Calculated properties

Q: What does r2SCAN+rVV10 give for In5SnSb3Te in P1?
A: The phonon MFP at 50% of cumulative κ_L at room temperature from the Boltzmann transport equation with r2SCAN is 160.4 nm, the four-phonon scattering fraction for heat-carrying modes at room temperature from the Boltzmann transport equation with r2SCAN is 18.6 % and the κ_L enhancement of the isotopically pure crystal over natural abundance at room temperature in r2SCAN with van der Waals interactions is 0.46 %.

Task: estimate the DFT-r2SCAN result for KGdS4 in P4/nbm.
Answer: phonon MFP at 50% of cumulative κ_L at room temperature from the Boltzmann transport equation with r2SCAN 26.5 nm and four-phonon scattering fraction for heat-carrying modes at room temperature from the Boltzmann transport equation with r2SCAN 8.1 %